## AlH(CH3)2(ads) → AlH(CH3)(ads) + CH3(ads) on θ-CuAl2(001) (Al termination, CH3 precoverage 6.8 nm⁻²), A = 1.46 nm²
harmonic transition-state theory on RPBE//rev-vdW-DF2 results
remark: the saddle has no imaginary mode on a rigid slab; the surface itself rearranges; the layer rearranges into a higher form than its reference, and a lower one may exist
log10 of the reaction probability per collision from the gas (300 °C, if the layer doesn't block it): -17.3

## reaction Ru(PhEt)(chd)* → Ru(PhEt)* + chd* on Ru(0001) precovered with 10.1 H per nm², 1.59 nm² cell, PhEt: ethylbenzene, chd: 1,3-cyclohexadiene
harmonic transition-state theory on RPBE//rev-vdW-DF2 results
remark: the search may have missed a lower arrangement of the layer; only an estimate, as no saddle converged; may be too fast, as any rise to the separated fragments isn't counted
log10 of the reaction probability per collision from the gas (300 °C, if the layer doesn't block it): -35.8

## formation of CN* and H* from HCN* on the Al/Ni-terminated NiAl(110) slab with Al(CH3) preadsorbed at a surface density of 7.5 nm⁻², A = 0.94 nm²
harmonic transition-state theory on rev-vdW-DF2 results
remark: this method missed its lab check on clean surfaces' barriers; the barrier may be too high, as the path starts above the reactants' lowest state; the saddle has no imaginary mode on a rigid slab; the layer rearranges into a higher form than its reference, and a lower one may exist; may be too fast, as any rise to the separated fragments isn't counted
log10 of the reaction probability per collision from the gas (300 °C, if the layer doesn't block it): -15.8

## O2* dissociation to 2 O* on CH2CHCH2/Ir(111) at a coverage of 2.9 CH2CHCH2/nm², A = 1.03 nm²
harmonic transition-state theory on RPBE//rev-vdW-DF2 results
remark: any barrier to entering the layer is left out
log10 of the reaction probability per collision from the gas (300 °C, if the layer doesn't block it): 0.0

## reaction Rh(cod)(Cp)* → Rh(cyclo[CH2CH2CHCHCH2CHCHCH])(Cp)* + H* on Rh(111) precovered with 1.3 (Cp) per nm², 1.57 nm² cell, cod: 1,5-cyclooctadiene
harmonic transition-state theory on RPBE//rev-vdW-DF2 results
remark: any barrier to entering the layer is left out; may be too fast, as any rise to the separated fragments isn't counted
log10 of the reaction probability per collision from the gas (300 °C, if the layer doesn't block it): -16.1

## bond-breaking step that turns adsorbed AlHI2 into adsorbed AlI2 plus hydrogen adatom on Al/Co-terminated CoAl(110)
harmonic transition-state theory on r2SCAN+rVV10//rev-vdW-DF2 results
remark: the same calculation in rev-vdW-DF2 missed its lab check on barriers; only an estimate, as no saddle converged; the slab's lower magnetic state isn't used
log10 of the reaction probability per collision from the gas (300 °C): 0.0

## NH3* → NH2* + H* on Mo(110) already carrying 3.6 × 10¹⁴ Br adatoms/cm², A = 1.12 nm²
harmonic transition-state theory on rev-vdW-DF2 results
remark: this method missed its lab check on clean surfaces' barriers; any barrier to entering the layer is left out
log10 of the reaction probability per collision from the gas (300 °C, if the layer doesn't block it): -0.1

## Cl abstraction from adsorbed SiCl3OC(CH3)(CHC(CH3)(O)), giving SiCl2OC(CH3)(CHC(CH3)(O))* + Cl*, on Ni/Si-terminated NiSi(111)
harmonic transition-state theory on optB88-vdW//rev-vdW-DF2 results
remark: the same calculation in rev-vdW-DF2 missed its lab check on barriers; the saddle is mainly another motion than the bond's breaking
log10 of the reaction probability per collision from the gas (300 °C): 0.0

## the reaction Mo(CO)6* → Mo(CO)5* + CO* on Si-terminated tetragonal MoSi2(112) precovered with 15.7 Si per nm², 1.65 nm² cell
harmonic transition-state theory on RPBE//rev-vdW-DF2 results
remark: the barrier may be far too high, as the path may not begin at the reactant's lowest pose; the surface itself rearranges; the layer rearranges into a lower form than its reference; the search may have missed a lower arrangement of the layer; the layer is metastable; the barrier may be far too high, as the top wasn't joined to the reactant; no saddle, as the path falls straight to the products
log10 of the reaction probability per collision from the gas (300 °C): -8.6

## the reaction Al(C2H5)3* → Al(C2H5)2* + C2H5* on Al/Sc-terminated Al3Sc(111) precovered with 10.3 Sc per nm², 1.16 nm² cell
harmonic transition-state theory on r2SCAN+rVV10//rev-vdW-DF2 results
remark: the same calculation in rev-vdW-DF2 missed its lab check on clean surfaces' barriers; the saddle has no imaginary mode on a rigid slab; the surface itself rearranges; the program warned about an electronic state; may be too fast, as any rise to the separated fragments isn't counted
log10 of the reaction probability per collision from the gas (300 °C): 0.0